DFT results

r²SCAN+rVV10 predicts that the MoRuN2 (11-20) surface (P63/mmc, hexagonal) (d_slab = 7.1 Å) has a workfunction of 4.67 eV. PBEsol+D3(BJ) gives the (11-20) surface of Cd2AsCl (P3m1) (4.4 Å film) a VBM depth below vacuum of 5.52 eV. PBEsol predicts that Sc2Al (P63/mmc, hexagonal) has an electronic density of states near the Fermi level (within about 0.2 eV) of 1.245 states/eV per atom. PBEsol gives the Ca2AgGa (0 1 0) surface (Amm2, orthorhombic) (d_slab = 8.2 Å) an electronic density of states near the Fermi level (within about 0.2 eV) of 0.857 states/eV per atom. PBEsol gives Nb6SnPb (Pm-3, cubic) a formation energy from the elements of -0.08 eV atom⁻¹. PBEsol predicts that the silver bismuth sulfide (11-20) surface (R-3m, rhombohedral) (d_slab = 6.0 Å) has an average nearest-neighbor distance of 2.635 Å, a vertical distance between the film's topmost and bottommost nuclei of 4.011 Å and a minimum distance between any two atoms of 2.582 Å. PBEsol gives a neutral vacancy on the N sublattice (V_{N}) (next to 2 Mo and 4 Ti) in TiMoN2 (C2/m, monoclinic) (32-atom supercell) an electronic density of states near the Fermi level (within about 0.4 eV) of 0.410 states/eV per atom. PBEsol gives the alpha-quartz germania (0001) surface (d_slab = 9.6 Å) a VBM depth below vacuum of 8.28 eV.